## Mn2FeNi2CoAl2 (space group P-4m2, tetragonal), with the lattice vectors of Mn2FeIr2CoAl2
PBEsol results
DOS within ~0.2 eV of EF: 0.510 states/eV per atom
electron spin polarization in an energy window around EF: 77.49 %
isotropic shear modulus μ (Hill approximation): 79.49 GPa
Young's modulus (Voigt–Reuss–Hill average): 199.3 GPa
C11: 266.9 GPa
C12: 31.66 GPa